First-principles data

## NbZn2AsO7 [C2/m]
DFT (PBEsol) results
average of the 4 shortest interatomic distances from the Nb site: 1.862 Å

## NbSiO4 [P2]
DFT (r2SCAN) results
average of the 4 shortest interatomic distances from the Nb site: 1.900 Å

## silver niobium oxide [C2/c]
DFT (PBE) results
average of the 4 shortest interatomic distances from the Nb site: 1.882 Å